First-principles data

Task: estimate the DFT-r2SCAN result for lithium hydroxide (LiOH) (P4/nmm, #129).
Answer: hole effective mass (harmonic mean over directions) 1.828 m₀

Q: What does rev-vdW-DF2 give for AgInClBr (Amm2, #38) (-0.5% uniaxial strain along [100]) (remark: doubtful)?
A: The hole effective mass (harmonic mean over directions) is 0.765 m₀.

Q: What does MS2 give for ordered Ge₀.₅Si₂.₅N₄ (Pm, #6) (-3% biaxial strain in the (010) plane)?
A: The hole effective mass (harmonic mean over directions) is 1.003 m₀.

Task: estimate the DFT-PBEsol result for Sr₂PbSnO₆ (I4/m, #87) (remark: doubtful).
Answer: hole effective mass (harmonic mean over directions) 2.481 m₀

Q: What does DFT-PBE give for GaScBN₃ (P3m1, #156)?
A: The hole effective mass (harmonic mean over directions) is 0.654 m₀.

When unstrained GaN (P63mc) is measured, the hole mass is 0.6 m_e (density-of-states).
Q: What does r²SCAN+D3(BJ)-ATM give for gallium nitride (GaN) (-1.5% biaxial strain in the (0001) plane)?
A: The hole effective mass (harmonic mean over directions) is 0.481 m₀, the energy difference ΔE with respect to the unstrained lattice is 7.464 meV atom⁻¹ and the mean in-plane normal stress in the tension-positive convention is -7.221 GPa.

Task: estimate the DFT-PBEsol result for Ga5PAs4 (Cm).
Answer: hole effective mass (harmonic mean over directions) 0.100 m₀

Task: estimate the PBE+D3(BJ) result for BiAsN₂F₂ (C2/c, #15) (remark: doubtful: the k-points may have missed a band edge, or a crossing of bands).
Answer: hole effective mass (harmonic mean over directions) 0.697 m₀

Q: What does SCAN give for rock-salt lithium chloride (remark: doubtful)?
A: The hole effective mass (harmonic mean over directions) is 1.171 m₀.

Q: What does optB86b-vdW give for Pb₂BiNbO₆ (Amm2, #38) (-3% biaxial strain in the (010) plane, other dimensions held)?
A: The hole effective mass (harmonic mean over directions) is 0.654 m₀.

Q: What does DFT-PBEsol give for InGaO₃ (Cm, #8) (+2.4% biaxial strain in the (001) plane) (remark: doubtful)?
A: The hole effective mass (harmonic mean over directions) is 0.714 m₀.

Task: estimate the DFT-r2SCAN result for ordered Zr₀.₂₅Hf₀.₇₅O₂ (Immm, #71) (on the lattice of ZrTi3O8).
Answer: hole effective mass (harmonic mean over directions) 1.827 m₀